monoclinic ordered W₀.₁₂₅Mo₀.₈₇₅ (P2/m), -2.4% equibiaxial strain in (100) / EAM (force field) / total energy per atom referenced to zero strain 26.32 meV/atom / average in-plane normal stress (+ tensile, − compressive) -11.33 GPa
monoclinic Ag₂CuSn (P2₁/m), +2.4% equibiaxial strain in (001) / PET-OMat-S (machine-learned potential) / total energy per atom referenced to zero strain 3.127 meV/atom / average in-plane normal stress (+ tensile, − compressive) 1.176 GPa
TlIn2P3 (P3m1), +4.5% uniaxial strain along [1-100], other dimensions held / PBE+D3(BJ) / total energy per atom referenced to zero strain 16.40 meV/atom / longitudinal stress in uniaxial tension (+) or compression (−) 4.304 GPa
tetragonal Sr₂TiNbO₆ (P4/mmm), +0.8% equibiaxial strain in (110) / PET-OMat-S (machine-learned potential) / total energy per atom referenced to zero strain 1.761 meV/atom / average in-plane normal stress (+ tensile, − compressive) 2.689 GPa
CdHgBe3Se5 (Imm2), -2.4% uniaxial strain along [100] / vdW-DF2 (remark: doubtful: it includes the strain energy of another functional's geometry) / total energy per atom referenced to zero strain 23.74 meV/atom
rhombohedral rhodium(III) oxide (Rh₂O₃) (R-3c), +1.6% equibiaxial strain in (0001) / SevenNet-0+D3(BJ) (machine-learned potential) / total energy per atom referenced to zero strain 3.521 meV/atom / average in-plane normal stress (+ tensile, − compressive) 3.121 GPa
CaAgCoAs2 (I-4m2), -1.5% biaxial strain in the (001) plane, other dimensions held / SevenNet-l3i5 (machine-learned potential) / total energy per atom referenced to zero strain 4.059 meV/atom / average in-plane normal stress (+ tensile, − compressive) -2.349 GPa
Sr2PtPd3As4 (Cm), +2.4% biaxial strain in the (001) plane, other dimensions held / PET-MAD-S 1.6 (machine-learned potential) / total energy per atom referenced to zero strain 12.17 meV/atom / average in-plane normal stress (+ tensile, − compressive) 3.692 GPa
trigonal In₃Al₂BN₆ (P31m), ε_[0001] = +0.5%, uniaxial / PBE / total energy per atom referenced to zero strain 0.283 meV/atom / longitudinal stress in uniaxial tension (+) or compression (−) 1.593 GPa
orthorhombic FeNiB₂ (Imma), +1.5% equibiaxial strain in (001) / SevenNet-l3i5 (machine-learned potential) / total energy per atom referenced to zero strain 3.470 meV/atom / average in-plane normal stress (+ tensile, − compressive) 4.572 GPa
trigonal ordered ZnS₀.₅Se₀.₅ (P3m1), +0.8% equibiaxial strain in (0001) / Stillinger-Weber (force field) / total energy per atom referenced to zero strain 1.136 meV/atom / average in-plane normal stress (+ tensile, − compressive) 1.054 GPa
monoclinic Sc₂InGaO₆ (Cm), -1.2% equibiaxial strain in (001) / SevenNet-0+D3(BJ) (machine-learned potential) / total energy per atom referenced to zero strain 1.990 meV/atom / average in-plane normal stress (+ tensile, − compressive) -2.262 GPa